Calculated properties

Formula & Symmetry & System & Functional & Remark & Result \\
\hline
β-Si3N4 & P63/m & Mg on Si's site, charge -2 & DFT (r2SCAN) & - & ⟨q$_{Bader}$⟩ over 4 N atoms at 1.9 Å from the defect centre -2.29 e; ⟨q$_{Bader}$⟩ over 2 Si atoms at 2.9 Å from the defect centre 3.09 e; ⟨q$_{Bader}$⟩ over 3 Si atoms at 3.0 Å from the defect centre 3.08 e; Bader charge on a single N atom at 3.0 Å from the defect centre -2.32 e; ⟨q$_{Bader}$⟩ over 3 Si atoms at 3.1 Å from the defect centre 3.08 e; Bader charge on a single N atom at 3.3 Å from the defect centre -2.32 e \\
low-density a-InGaZnO$_4$ model with ρ = 5.53 g·cm⁻³ & - & O atom (bonded to 1 Ga and 2 Zn; 3.11 Å from the defect) at interstitial H (charge -1; as H on metal; nearest metals Zn at 1.6 Å, Zn at 1.7 Å, In at 2.3 Å, Ga at 3.3 Å and Zn at 3.5 Å) & HSE06 on r2SCAN geometries & such values missed their lab check; a learned potential made the glass; usually not the lowest form at this charge & ¹⁷O quadrupolar coupling constant C_Q 3.86 MHz \\
amorphous HfO2 with 6.7 OH per nm² & - & methoxo(methyl)bis(methylcyclopentadienyl)hafnium adsorbed on a full inhibitor layer of acetic acid (bound by AcOH + OH* → C2H3O2* + H2O; 6.7 per nm²), less one molecule per cell,, 1.19 nm² cell & transition-state theory on r2SCAN+rVV10 & not checked against measurements; one patch of a glass that a learned potential made; with estimated vibrations & Arrhenius desorption activation energy of the intact molecule at 250 °C 0.63 eV; log10 of the pre-exponential factor for molecular desorption in s⁻¹ at 250 °C 18.8; common logarithm of k$_{des}$ in s⁻¹ for the molecularly adsorbed species leaving intact at 150 °C 11.2; common logarithm of k$_{des}$ in s⁻¹ for the molecularly adsorbed species leaving intact at 250 °C 12.6 \\
bilayer of α-In2Se3 (fourfold side up) on α-In2Se3 (fourfold side down) in AbBcA AcBbA stacking & - & compressive normal stress of 2 GPa across the layers, letters run bottom to top, capital letters denote anions & HSE06-D3(BJ) on r2SCAN+rVV10 geometries & not checked against measurements; a layer's own planes slip at some shifts, so it may keep its form only by symmetry; sensitive to the layer spacing, which this method didn't relax & energy (enthalpy) relative to AbBcA BaCcB stacking 303.68 meV per unit cell \\